compound  system  method  remark  nuclear quadrupole coupling constant C_Q of ¹⁷O [MHz]
amorphous InZnO_x (In/Zn = 5/1)  O atom (bonded to 3 In; 3.63 Å from the defect) at an O vacancy (charge +2; the missing O was bonded to 3 In and 1 Zn; nearest metals Zn at 2.5 Å, In at 2.6 Å, In at 2.7 Å, In at 2.7 Å and In at 3.0 Å)  LAK on r2SCAN geometries  such values missed their lab check; a learned potential made the glass  5.01